First-principles data

According to r2SCAN ΔSCF on r2SCAN+rVV10 geometries, a W atom (in Cl2OW; bonded to O and 2 Cl, and to 3 Si and 3 Co of the surface) of reacted WOCl4 (split into Cl2OW (on Co and Si), Cl (on Si) and Cl (on Co and Si)) on adsorbate-free (111) surface of CoSi₂ with Si/Co/Si as its top three atomic layers (surface concentration Γ = 0.91 nm⁻²) (remark: not checked against measurements; other products may be lower; less sure for a transition metal in a compound) has a work-function-corrected W 4f7/2 binding-energy shift (φ of the adsorbate-free surface added) relative to W coordinated by O and 4 Cl in the free WOCl₄ molecule of -5.66 eV, an initial-state part of the W 4f7/2 shift (relative to W bonded to O and 4 Cl in gaseous WOCl4, after adding the adsorbate-free surface's work function) of -2.34 eV and a final-state (screening) part of the W 4f7/2 shift (relative to W bonded to O and 4 Cl in gaseous WOCl4, after adding the adsorbate-free surface's work function) of -3.32 eV.
At the PBEsol ΔSCF on r2SCAN+rVV10 geometries level, a W atom (bonded to 4 N, and to N of the surface) of intact adsorbed W(NtBu)2(NMe2)2 on structurally distorted (100)-oriented cubic TaN with a bare surface (surface concentration Γ = 0.65 nm⁻²) (remark: not checked against measurements; the thin slab distorts; the surface is metastable, as it has a lower form; the slab is probably too thin, so it may be 0.4 eV off; at best metastable, as a reacted form is lower; a bond of the surface opens; less sure for a transition metal in a compound) shows a core-level W 4f7/2 binding-energy shift (relative to W bonded to 4 N in gaseous W(NtBu)2(NMe2)2, after adding the adsorbate-free surface's work function) of -1.73 eV.
According to RPBE ΔSCF on r2SCAN+rVV10 geometries, a W atom (in ClOW; bonded to O and Cl, and to 3 W of the surface) of reacted WOCl4 (split into ClOW (on W) and 3 × Cl (on W)) on bare W(110) surface (surface concentration Γ = 0.88 nm⁻²) (remark: not checked against measurements; other products may be lower; less sure for a transition metal in a compound) has a work-function-corrected W 4f7/2 binding-energy shift (φ of the adsorbate-free surface added) relative to W coordinated by O and 4 Cl in the free WOCl₄ molecule of -6.24 eV.
According to r2SCAN ΔSCF on r2SCAN+rVV10 geometries, a W atom (bonded to 6 F, and to Ge of the surface) of intact adsorbed WF6 on bare Ge(100), with buckled dimers (p(2×2)) (coverage 0.78 per nm²) (remark: not checked against measurements; partly dissociated, with a bond stretched by over 18%; less sure, as electrons probably drifted into a level that the hole pulls down; less sure for a transition metal in a compound) has a W 4f7/2 chemical shift referenced to the tungsten atom bonded to 6 F in the free WF₆ molecule of -5.33 eV and a final-state effect on the W 4f7/2 core-electron binding energy shift from W bonded to 6 F in gaseous WF₆ of -3.41 eV.
According to RPBE ΔSCF on r2SCAN+rVV10 geometries, a W atom (in F5W; bonded to 5 F, and to N of the surface) of the adsorbed product of the step N-H* + WF6 → N-WF5* + HF on TiN(111) with NH adsorbed at 100% of the lattice positions that the next N atoms would occupy (surface concentration Γ = 1.08 nm⁻²) (remark: not checked against measurements; an idealized termination; the product may have lower forms; less sure for a transition metal in a compound) has a shift in W 4f7/2 core ionisation energy (binding energy plus adsorbate-free surface work function) relative to tungsten attached to 6 F in WF₆ gas of -8.50 eV.